Simulation summary

Calculations on CaMgCd2Cl8 in P2/m (+2.25% shear strain between [010] and [100]) with MACE-MPA-0+D3(BJ) (machine-learned potential) yield an elastic strain energy of 0.652 meV/atom and a shearing stress of 0.382 GPa. Calculations on Mg2O5Zn3 in Cm, No. 8 with mBJ yield an electron band mass of 0.39 m0. With r2SCAN meta-GGA, we obtain for As2In3Sb in Cm, No. 8 a heat of formation of -0.33 eV/atom. Calculations on Au2EuSn in Fm-3m, No. 225 with DFT (PBEsol) (remark: doubtful) yield a mean density of states in a window of roughly ±0.2 eV centred on E_F of 1.045 states/eV per atom and a spin polarization ratio near the Fermi energy of 65.88 %.